First-principles data

When inward diffusion of N at the Mo(110) surface (1.8 N atoms/nm², from its most stable site on the surface to that up to 2.15 Å deep) is calculated with BEEF-vdW on rescaled rev-vdW-DF2 geometries, the overall energy barrier without zero-point correction is 2.08 eV.
We ran HSE06-D3(BJ)//r2SCAN+rVV10 on the ligand transfer F* + Al(CH3)3 → CH3* + AlF(CH3)2, which hands CH3 to a top Al atom (originally bonded to 3 O and 3 F) on fluorinated α-Al2O3(0001), with 15.3 F per nm² (1.37 nm² cell) (remark: r2SCAN+rVV10 missed its lab check on barriers; a surface atom is also pulled from its site; the product has a lower form) and found that its overall activation barrier including product desorption (maximum energy increase from any state to a subsequent one) is 2.58 eV.
When the etch step (*CH2)(*O)2SiF + HF(g) + NH3(g) → (*CH2)(*O)SiF2 + *OH + NH3(g) (HF breaking the Si-O back bond, with NH3 as the proton's relay; CH2 in place of one of the site's O neighbours) on (101)-oriented α-cristobalite SiO2 with 4.9 single surface silanol groups per square nanometer (1.63 nm² cell) is calculated with r2SCAN+rVV10 (remark: this method missed its lab check on barriers; a better way to the gas may need less; a lower adsorbed state, with the proton already passed, may exist), the overall Ea (max. rise from any state to a later one, incl. desorption) is 1.66 eV.
We ran RPBE on rescaled rev-vdW-DF2 geometries on H penetration into Rh(111) (the most weakly bound atom of an adsorbed layer of 10.6 H atoms/nm² (6 per cell), with the others left on the surface, from its most stable site on the surface to that up to 2.15 Å deep) (remark: not checked against measurements) and found that its overall energy barrier without zero-point correction is 0.73 eV.
When the reaction AsH3(g) + Cl* → AsH2* + HCl(g) (exchange with a surface group; the two bonds swap partners) at a surface Si atom on (2×1) phase of Cl-capped Si(001) (2.36 nm² cell) is calculated with RPBE//r2SCAN+rVV10 (remark: not checked against measurements; includes a rearrangement after desorption), the overall Ea (max. rise from any state to a later state, incl. desorption) is 1.96 eV.
We ran BEEF-vdW on rescaled rev-vdW-DF2 geometries on outward diffusion of O at the Cu(111) surface (2.0 O atoms/nm², from its most stable site 2.15 to 4.3 Å deep to that up to 2.15 Å deep) and found that its overall energy barrier without zero-point correction is 0.76 eV.
When the etch step *Hf + *OH + HBr(g) → *Hf-Br + H2O(g) (HBr turning OH into H2O) on amorphous HfO2 surface with an OH density of 6.7 nm⁻² (1.19 nm² cell) is calculated with HSE06-D3(BJ)//r2SCAN+rVV10 (remark: not checked against measurements; no saddle was found; one patch of a glass that a learned potential made; the barrier from the intact adsorbed state is unknown), the overall activation barrier including product desorption (maximum energy increase from any state to a subsequent one) is 0.55 eV.
We ran rev-vdW-DF2 on inward diffusion of H at the Al/Rh-terminated RhAl(110) surface (the most weakly bound atom of an adsorbed layer of 10.6 H atoms/nm² (8 per cell), with the others left on the surface, from its most stable site on the surface to that up to 2.15 Å deep) (remark: not checked against measurements) and found that its overall energy barrier without zero-point correction is 1.11 eV.
We ran ωB97M-V//r2SCAN+rVV10 on the reaction Ge2H6(g) + Cl* → GeH3* + GeH3Cl(g) (exchange with a surface group; the two bonds swap partners) at a surface Ge atom next to Si on chlorine-passivated silicon (001) surface with 2×1 periodicity (2.36 nm² cell) (remark: not checked against measurements; a lower path may exist; includes a rearrangement after desorption) and found that its effective energy barrier including the desorption step (largest climb from any state to any later state) is 2.13 eV.
When inward transport of atomic hydrogen at the IrSi (011) facet terminated by silicon (axes b < a < c, the most weakly bound atom of an adsorbed layer of 10.2 H atoms/nm² (8 per cell), with the others left on the surface, from its most stable site on the surface to that up to 2.15 Å deep) is calculated with BEEF-vdW on rescaled rev-vdW-DF2 geometries (remark: not checked against measurements), the overall energy barrier without zero-point correction is 1.60 eV.
When outdiffusion of nitrogen at the NiSi2(111) surface with Si termination (2.0 N atoms/nm², from its most stable site 2.58 to 5.16 Å deep to that up to 2.58 Å deep) is calculated with BEEF-vdW on rescaled rev-vdW-DF2 geometries (remark: not checked against measurements; a whole plane shifted sideways, so it may depend on the slab's size; a lower minimum on the inner side makes the barrier from there higher), the overall energy barrier without zero-point correction is 0.40 eV.
We ran rev-vdW-DF2 on outward diffusion of B at the Si-terminated CoSi2(111) surface (2.0 B atoms/nm², from its most stable site up to 2.58 Å deep to that on the surface) (remark: not checked against measurements; the thin clean slab is slightly more stable with its upper planes slid; metastable, as a structure with a displaced host atom lies over 1 eV lower) and found that its overall energy barrier without zero-point correction is 0.37 eV, its zero-point vibrational energy (ZPVE) correction to the barrier height is -0.02 eV and its rate prefactor ν at 300 °C is 7.2e+12 s⁻¹.